r2SCAN+rVV10 predicts that the reaction La-O + H2 → La-H + H-O of one molecule with one La-O bond in La$_{2}$Si$_{2}$O$_{7}$ glass (at one 2.36 Å bond picked for a low transition state and for a low product, with the attacked La bonded to 7 O, and the leaving O to 3 La at angles of 109° and 110° to the bond, at the transition state) (remark: a learned potential made the glass; the attacked bond doesn't fully break) has a q$_{Bader}$(attacked La) of 2.18 e, a q$_{Bader}$(leaving O) of -1.29 e, a QTAIM charge of the molecule's attacking H atom of -0.45 e and a Bader charge on the transferred H atom of 0.35 e.